Crystal  Space group  Theory  Remark  ΔE_f [eV per atom]
orthorhombic HfSnZnN  Cmcm, orthorhombic  MS-B86bl  doubtful: it includes the strain energy of another functional's geometry  -0.23